1. monoclinic TaVMo$_2$ (#12): r2SCAN phonon-limited resistivity at 300 K 7.8 μΩ cm
2. tetragonal Y$_4$RuAg$_3$ (#123): PBEsol phonon-limited resistivity at 300 K 21.7 μΩ cm
3. orthorhombic TiZrTa$_2$N$_4$ (#25): PBEsol phonon-limited resistivity at 300 K 23.3 μΩ cm
4. tetragonal PtAuSn$_4$ (#123): PBEsol phonon-limited resistivity at 300 K 20.8 μΩ cm
5. cubic VIr$_3$ (#221): PBEsol phonon-limited resistivity at 300 K 11.3 μΩ cm
6. hexagonal NbNiB (#189): r2SCAN (remark: doubtful) phonon-limited resistivity at 300 K 100.3 μΩ cm
7. hexagonal ordered Ba$_{0.5}$Sr$_{0.5}$Ga$_2$ (#191): PBEsol phonon-limited resistivity at 300 K 67.1 μΩ cm
8. rhombohedral Zr$_2$In$_2$N (#166): r2SCAN phonon-limited resistivity at 300 K 32.4 μΩ cm
9. tetragonal LaPdSiN (#129): r2SCAN phonon-limited resistivity at 300 K 33.3 μΩ cm
10. Ga3Sb2 (P-3m1): r2SCAN phonon-limited resistivity at 300 K 32.1 μΩ cm
11. cubic Mo$_3$P (trimolybdenum phosphide) (#223): r2SCAN phonon-limited resistivity at 300 K 21.8 μΩ cm
12. ZrTiN2 (P-3m1): r2SCAN phonon-limited resistivity at 300 K 23.3 μΩ cm
13. cubic Ag$_3$Ge (#221): PBEsol phonon-limited resistivity at 300 K 11.4 μΩ cm
14. YNbGa (P4/nmm): PBEsol phonon-limited resistivity at 300 K 33.0 μΩ cm
15. rhombohedral Ca$_2$AgZn$_3$ (#166): PBEsol phonon-limited resistivity at 300 K 13.8 μΩ cm
16. hexagonal ordered Cu$_3$Sn$_{0.5}$Ge$_{0.5}$ (#187): r2SCAN phonon-limited resistivity at 300 K 8.3 μΩ cm